DFT results

Calculations on the H–N complex (H_{i}–N_{O}) in alpha-SnO (charge 0, C1 but nearly Cs symmetry, local vibrational mode: the 4th highest of 4, mainly a stretch of Sn-N) with r²SCAN (remark: its lab check passed, but had no case like this; may lie within the host's longitudinal optical band) yield an isotopic shift in harmonic frequency on replacing the defect's ¹⁴N with ¹⁵N of -4.9 cm^-1.
With r²SCAN, we obtain for interstitial O next to interstitial O in zinc-blende SiGe (space group F-43m) (an ordered alloy, charge 0, Cs symmetry, local vibrational mode: the highest of 7, mainly a stretch of Si-O) a Δω_harm (¹⁶O → ¹⁸O at both defect O atoms) of -39.6 cm^-1 and a Δω_harm (²⁸Si→³⁰Si, one Si at 1.61 Å from defect O) of -8.7 cm^-1.
With r²SCAN, we obtain for the O–N complex (O_{i}–N_{Ge}) in Ge (at the measured lattice, charge +1, Cs symmetry, local vibrational mode: the 2nd highest of 5) an isotopic shift in harmonic frequency when the defect's ¹⁶O is replaced by ¹⁸O of -1.9 cm^-1 and an isotopic shift in harmonic frequency on replacing the defect's ¹⁴N with ¹⁵N of -14.8 cm^-1.
With r²SCAN, we obtain for F on S's site next to O on S's site in 2H-MoS2 (space group P63/mmc) (2H polytype, at the measured lattice, charge -1, Cs symmetry, local vibrational mode: the highest of 4) an isotopic shift in harmonic frequency when the defect's ¹⁶O is replaced by ¹⁸O of -22.0 cm^-1.
With r²SCAN, we obtain for the H–F complex (H_{i}–F_{O}) in cubic Sc2O3 (space group Ia-3) (charge -1, C1 symmetry, local vibrational mode: the highest of 3) a Δω_harm (H→D at the defect) of -400.0 cm^-1 and a harmonic H/D frequency ratio with the defect's H replaced by D of 1.397.
With r²SCAN, we obtain for the Sr–Si complex (Sr_{Zr}–Si_{Zr}) in monoclinic ZrO2 (space group P21/c) (charge -2, C1 symmetry, local vibrational mode: the 3rd highest of 3, mainly a stretch of O-Si) (remark: its lab check passed, but had no case like this; the structure may be metastable in r2SCAN) an isotopic shift Δν in the harmonic approximation (³⁰Si relative to ²⁸Si at the Si atom of the defect) of -5.4 cm^-1 and a change in harmonic vibrational frequency on ¹⁸O labelling of one ¹⁶O lying 1.66 Å from the Si of the defect of -30.4 cm^-1.
Calculations on the Ti–B complex (Ti_{Mg}–B_{Mg}) in MgO (charge +1, C1 symmetry, local vibrational mode: the 4th highest of 4) with r²SCAN (remark: its lab check passed, but had no case like this) yield a change in harmonic wavenumber when the defect's boron-11 atom is replaced by boron-10 of 20.7 cm^-1.
With r²SCAN, we obtain for the Li–F complex (Li_{Ga}–F_{N}) in GaN (charge 0, Cs symmetry, local vibrational mode: the 6th highest of 6, in a phonon gap) (remark: its lab check passed, but had no case like this) a harmonic isotope shift for ⁷Li → ⁶Li substitution at the defect Li site of 20.9 cm^-1.
With r²SCAN, we obtain for Mg on Hf's site next to Si on Hf's site in HfZrO4 (space group Pc) (polar orthorhombic phase, Hf and Zr in alternate (001) planes, charge -2, C1 symmetry, local vibrational mode: the 3rd highest of 3, mostly of atoms other than the defect's Si) (remark: its lab check passed, but had no case like this) an isotopic shift Δν in the harmonic approximation (³⁰Si relative to ²⁸Si at the Si atom of the defect) of -1.3 cm^-1 and a change in harmonic vibrational frequency on ¹⁸O labelling of one ¹⁶O lying 1.65 Å from the Si of the defect of -23.1 cm^-1.
Calculations on the Na–Al complex (Na_{Zn}–Al_{Zn}) in zinc-blende ZnS (space group F-43m) (charge 0, Cs symmetry, local vibrational mode: the highest of 5 found about its light atoms, mainly a stretch of S-Al) with r²SCAN (remark: the defect has a further local mode, which wasn't calculated) yield an isotopic shift of the harmonic frequency on replacing ³²S with ³⁴S at one site 2.22 Å from the Al atom of the defect of -4.8 cm^-1.
Calculations on C on As's site next to C on As's site in cubic BAs (space group F-43m) (charge 0, Cs symmetry, local vibrational mode: the 12th highest of 12 found about its light atoms, in a phonon gap) with r²SCAN (remark: its lab check passed, but had no case like this; the structure may be metastable in r2SCAN; a nearby empty level may soften the modes too much; further local modes may be missing) yield a harmonic vibrational frequency shift on substituting ¹³C for both ¹²C atoms of the defect of -4.2 cm^-1 and a harmonic isotope shift for ¹¹B → ¹⁰B at a B atom 1.59 Å from the defect's C of 7.2 cm^-1.
With r²SCAN, we obtain for the H–vacancy complex (H_{i}–V_{W}) in 2H-WSe2 (2H polytype, at the measured lattice, charge -2, Cs but nearly C2v symmetry, local vibrational mode: the highest of 3) a Δω_harm (H→D at the defect) of -360.4 cm^-1 and a harmonic H/D frequency ratio with the defect's H replaced by D of 1.410.
With r²SCAN, we obtain for the vacancy–S complex (V_{Zn}–S_{O}) in ZnO (charge 0, Cs symmetry, local vibrational mode: the 4th highest of 4 found about its light atoms, in a phonon gap) (remark: its lab check passed, but had no case like this) an isotopic shift of the harmonic frequency on replacing the defect's ³²S with ³⁴S of -4.2 cm^-1.
Calculations on the Y–P complex (Y_{Ge}–P_{Ge}) in α-quartz GeO2 (space group P3121) (charge 0, C1 symmetry, local vibrational mode: the 8th highest of 9, mostly of atoms other than the defect's P, in a phonon gap) with r²SCAN (remark: its lab check passed, but had no case like this) yield a change in harmonic vibrational frequency on ¹⁸O labelling of one ¹⁶O lying 1.49 Å from the P of the defect of -9.6 cm^-1.
With r²SCAN, we obtain for S on C's site next to interstitial C in C (space group Fd-3m) (charge +2, C1 symmetry, local vibrational mode: the highest of 3 found about its light atoms, mainly a stretch of C-C) a Δω_harm (¹²C→¹³C at defect C) of -36.7 cm^-1 and a change in harmonic wavenumber when one carbon-12 atom 1.30 Å from the defect's carbon is replaced by carbon-13 of -33.0 cm^-1.
Calculations on the C–C complex (C_{i}–C_{i}) in 4H-SiC (4H polytype, charge +1, Cs symmetry, local vibrational mode: the 2nd highest of 4, shared by the defect's C and C) with r²SCAN yield a harmonic vibrational frequency shift on substituting ¹³C for both ¹²C atoms of the defect of -27.1 cm^-1 and a change in harmonic wavenumber when one carbon-12 atom 1.43 Å from the defect's carbon is replaced by carbon-13 of -14.4 cm^-1.